In substituting for Mg (site 2 of 2) in Mg2CdZn3Te6 [P1] (1 in 4) was studied in r2SCAN meta-GGA, where its substitution energy equals 2.04 eV.
Substitutional Mo on the Ti site (site 1 of 3) in HfTi3C2N2 [P4mm] (site fraction 1/12) was studied in r2SCAN meta-GGA, where its substitution energy equals 3.13 eV.
Substitutional Ta on the Y site in YAuO [P4/nmm] (site fraction 1/8) was studied in N12, where its substitution energy equals 3.09 eV.
Within r2SCAN meta-GGA, substitutional Sr on the Ti site in lithium niobate-type MgTiO3 (site fraction 1/8) is found to have a substitution energy of 7.42 eV.
Within DFT (PBEsol), substitutional P on the Se site in TlAuSe [C2/m] (site fraction 1/12) is found to have a substitution energy of 1.25 eV.
Substitutional Re on the In site in InAs (site fraction 1/16) was studied in HSE06 hybrid DFT (remark: doubtful: it includes the strain energy of another functional's geometry), where its substitution energy equals 3.12 eV.
Within r2SCAN meta-GGA, substitutional In on the Zn site in BeZnSi2As4 [I-4] (site fraction 1/4) is found to have a substitution energy of 1.43 eV.
Within PET-OMAD-S (machine-learned potential), substitutional Sr on the Hf site in Hf3Zn3N [Fd-3m] (site fraction 1/12) is found to have a substitution energy of 2.27 eV.